First-principles data

Formula & Case & Functional & Remark & Result \\
\hline
OH-terminated amorphous SiO2 (4.1 OH/nm²) & reaction O-H* + O-Zr(NEtMe)3* → (O)2Zr(NEtMe)2* + HNEtMe (later ligand exchange; following O-H* + Zr(NEtMe)4 → O-Zr(NEtMe)3* + HNEtMe; the grafted Zr is bonded to one O of the surface), 1.45 nm² simulation cell & r²SCAN+rVV10 & not checked against measurements; one patch of a glass that a learned potential made & reaction energy (to the separated products, at the best site found) -0.11 eV \\
surface reaction cyclo[CH2CH2CH2CH2CH2CH](ads) → cyclo[CH2CH2CH2CH2CHCH](ads) + H(ads) on Mo(321) & - & r²SCAN+rVV10//rev-vdW-DF2 & not checked against measurements & reaction energy (each species adsorbed separately) -0.66 eV \\